| Crystal | Case | Functional | Remark | Hf 4f7/2 XPS peak position on a binding-energy scale zeroed at the adsorbate-free surface's vacuum level and calibrated with one measured line [eV] |
|---|---|---|---|---|
| bare monoclinic HfO2(001) | surface Hf atom (bonded to 5 O, and to O of the adsorbate; 0.9 Å below the adsorbate-free surface's top heavy atom) beside intact adsorbed EtOH, coverage 0.95 per nm² | PBEsol ΔSCF on r2SCAN+rVV10 geometries | its lab check passed, but had no case like this; the surface is metastable, as it has a lower form; its calibration, in a metal, may not carry over; at best metastable, as a reacted form is lower; less sure for a transition metal in a compound | 21.87 |